DFT results

crystal  case  functional  remark  barrier height from the separately adsorbed reactants [eV]
the reaction Ru(Me-amd)2(CO)2* + O* → Ru(Me-amd)2(CO)* + CO2* on Ru(0001)  Me-amd: N,N'-dimethylacetamidinate  RPBE//rev-vdW-DF2  only an estimate, as no saddle converged  1.09
surface reaction MoOCl$_{4}$* + Al* ⟶ MoOCl$_{3}$* + AlCl* on the Mo(321) slab  -  rev-vdW-DF2  this method missed its lab check; the path may rise further; only an estimate, as no saddle converged; further bonds break past the saddle  0.26